First-principles data

GGA-PBEsol run on cubic copper (Cu) [Fm-3m], atomic O_ads on the (111) face, unreconstructed, with the B step (close-packed, with a triangular microfacet), on the vicinal (332) surface with terraces 11.7 Å wide, one O per 7.6 Å of step, with O at the step, bonded to 1 Cu of the step's edge, 1 Cu of the terrace and 2 Cu of the step's foot (remark: not checked against measurements; on a coarse k-mesh; may be a saddle) finished: energy above the most favorable binding site at the step = 0.43 eV